Calculated properties

Calculations on PbSrSe$_2$ (P4/mmm) with TASK yield a calculated energy band gap of 1.80 eV.

Calculations on ordered CsLi$_2$As$_{0.5}$Sb$_{0.5}$ (Pmm2) with DD-r²SCANH yield a calculated energy band gap of 1.82 eV.

With HSE06, we obtain for Ba2V3O9 (P21) (+2.25% uniaxial strain along [001]) a calculated energy band gap of 2.82 eV.

Calculations on Ge$_5$HfN$_8$ (R-3m) with LDA yield a calculated energy band gap of 1.13 eV.

Calculations on gallium antimonide (GaSb) with HISS yield a calculated energy band gap of 1.07 eV. When GaSb (F-43m) is measured, the band gap is 0.75 eV (zincblende, 300 K, direct).

With HSE06, we obtain for TiGe$_3$O$_8$ (P2/m) a calculated energy band gap of 3.11 eV.

Calculations on CoTaGe (P6$_3$mc) with HSE06 yield a calculated energy band gap of 0.00 eV.

Calculations on Co$_4$CuFeSc$_2$C$_2$ (I4/mmm) (pressure: 2 GPa) with AM05 yield a calculated energy band gap of 0.00 eV.